Computed values

| Formula | Symmetry | Theory | Largest atomic moment [μB] | Magnetisation [T] | Size of the spin polarisation at Fermi level [%] | Lead of parallel spins over the best other order [meV per magnetic atom] |
|---|---|---|---|---|---|---|
| U8CuSb8Te7 | I4mm, no. 107 | r2SCAN+rVV10 | 2.68 | 0.38 | 70 | 14 |
| VFeH | Pmma, no. 51 | r2SCAN meta-GGA | 2.07 | 0.00 | 0.00 | -49 |